Calculated properties

* Ca2Pt4CuGe3 (P-4m2), neutral Pt vacancy (site 3 of 3), 30-atom cell: r²SCAN average outward displacement of the defect's nearest neighbors -0.241 Å, greatest distance moved by any host atom 0.523 Å
* NbWMo2Si8 (I4/mmm), neutral V_Si (next to 1 Mo, 2 Nb, 5 Si and 2 W), 24 atoms per supercell: r²SCAN average outward displacement of the defect's nearest neighbors -0.001 Å, greatest distance moved by any host atom 0.106 Å
* Zr2Co3Si5 (C2/c), neutral Co_Si (site 2 of 3), 40 atoms per supercell: r²SCAN average outward displacement of the defect's nearest neighbors 0.000 Å, greatest distance moved by any host atom 0.162 Å
* CdZn3Te4 (Pmm2), neutral V_Te (next to 2 Cd and 2 Zn), 32 atoms per supercell: r²SCAN average outward displacement of the defect's nearest neighbors -0.158 Å, greatest distance moved by any host atom 0.856 Å
* TaMnGa2 (P4/mmm), neutral Ga-on-Mn antisite, 32-atom cell: r²SCAN average outward displacement of the defect's nearest neighbors 0.028 Å, greatest distance moved by any host atom 0.088 Å
* Ti4Ta3NbC8 (P-1), neutral Nb_Ta (site 1 of 2), 32 atoms per supercell: r²SCAN average outward displacement of the defect's nearest neighbors 0.011 Å, greatest distance moved by any host atom 0.011 Å
* Na2AcSbTe4 (P2/m), neutral Te-on-Sb antisite, 32-atom cell: r²SCAN average outward displacement of the defect's nearest neighbors 0.025 Å, greatest distance moved by any host atom 0.086 Å
* YScCSe (P63mc), neutral V_Se, 32 atoms per supercell: r²SCAN average outward displacement of the defect's nearest neighbors 0.039 Å, greatest distance moved by any host atom 0.054 Å
* Ba2PdCuAl6 (R-3m), neutral Al_Cu, 40 atoms per supercell: r²SCAN average outward displacement of the defect's nearest neighbors 0.103 Å, greatest distance moved by any host atom 0.131 Å
* HfRuFeGa (F-43m), neutral Hf_Ru, 32 atoms per supercell: r²SCAN (remark: doubtful) average outward displacement of the defect's nearest neighbors 0.136 Å, greatest distance moved by any host atom 0.152 Å
* In5GaP4As2 (P-4m2), neutral V_As, 24 atoms per supercell: r²SCAN average outward displacement of the defect's nearest neighbors -0.182 Å, greatest distance moved by any host atom 0.996 Å
* Ag6Zn6Sn (C2/m), neutral V_Ag (site 3 of 3), 26 atoms per supercell: r²SCAN average outward displacement of the defect's nearest neighbors -0.082 Å, greatest distance moved by any host atom 0.838 Å